Simulation summary

| Compound | Case | Functional | Remark | Result |
|---|---|---|---|---|
| SiGe (F-43m) with Bi on 3.7% of the Si sites (8.7×10²⁰ cm⁻³) | ordered alloy, periodic array of neutral dopants, at the undoped r2SCAN lattice, no spin-orbit coupling | HSE06 on r2SCAN geometries | not checked against measurements | free-electron count per dopant 1; calculated bandgap of the undoped material 1.100 eV |
| antimony-doped SiGe (F-43m) with a dopant concentration of 2.2×10²⁰ atoms/cm³ (0.926% of the germanium replaced) | ordered alloy, periodic array of neutral dopants, at the undoped r2SCAN lattice, no spin-orbit coupling | LAK on r2SCAN geometries | not checked against measurements | free-electron count per dopant 1 |
| S-doped InAs (F-43m, 6.25% of As sites substituted, 1.1×10²¹ cm⁻³) | periodic array of neutral dopants, at the undoped r2SCAN+rVV10 lattice, no spin-orbit coupling | TASK on r2SCAN geometries | not checked against measurements | free-electron count per dopant 1 |
| ZnO (P63mc) with Al on 2.78% of the Zn sites (1.2×10²¹ cm⁻³) | periodic array of neutral dopants, at the undoped r2SCAN lattice, no spin-orbit coupling | TASK on r2SCAN geometries | not checked against measurements | free-electron count per dopant 1 |
| InAs (F-43m) with Ge on 3.12% of the In sites (5.6×10²⁰ cm⁻³) | periodic array of neutral dopants, at the undoped r2SCAN+rVV10 lattice, no spin-orbit coupling | r2SCAN | not checked against measurements | free-electron count per dopant 1 |
| selenium-doped InP (F-43m) with a dopant concentration of 6.1×10²⁰ atoms/cm³ (3.12% of the phosphorus replaced) | periodic array of neutral dopants, at the undoped r2SCAN+rVV10 lattice, no spin-orbit coupling | r2SCAN | not checked against measurements | free-electron count per dopant 1 |
| SnO2 (P42/mnm) doped on the Sn site at an atomic ratio Ta/(Ta+Sn) of 6.25% (1.7×10²¹ cm⁻³) | periodic array of neutral dopants, at the undoped r2SCAN lattice, no spin-orbit coupling | HSE06 on r2SCAN geometries | not checked against measurements; one dopant per cell can't show mixed charge states | free-electron count per dopant 1 |
| GaAs (F-43m) with Sn on 1.56% of the Ga sites (3.4×10²⁰ cm⁻³) | periodic array of neutral dopants, at the undoped r2SCAN lattice, no spin-orbit coupling | r2SCAN | not checked against measurements | free-electron count per dopant 1 |
| As-substituted 4H-SiC (P63mc, dopant concentration 7.6×10²⁰ cm⁻³, 1.56% of Si positions) | periodic array of neutral dopants, site beside 4 C (quasi-cubic), at the undoped r2SCAN lattice, site symmetry 3m, no spin-orbit coupling | LAK on r2SCAN geometries | not checked against measurements; another form is close in energy, and other methods may prefer it | free-electron count per dopant 1 |
| β-Ga2O3 (C2/m) with F on 1.67% of the O sites (9.5×10²⁰ cm⁻³) | periodic array of neutral dopants, site beside 3 Ga (1 of them tetrahedral), at the undoped r2SCAN lattice, site symmetry m, no spin-orbit coupling | HSE06 on r2SCAN geometries | not checked against measurements; another form is close in energy, and other methods may prefer it | free-electron count per dopant 1 |
| 4H-SiC:P (P63mc, [P] = 1.0×10²¹ cm⁻³, 2.08% of C sites) | periodic array of neutral dopants, site beside 4 Si (hexagonal), at the undoped r2SCAN lattice, site symmetry 3m, no spin-orbit coupling | r2SCAN | not checked against measurements; another form is close in energy, and other methods may prefer it | free-electron count per dopant 1 |
| Si3Ge (P-4m2) doped with 2.5×10²⁰ cm⁻³ phosphorus (2.08% of the Ge sites) | ordered alloy, periodic array of neutral dopants, at the undoped r2SCAN lattice, no spin-orbit coupling | LAK on r2SCAN geometries | not checked against measurements | free-electron count per dopant 1 |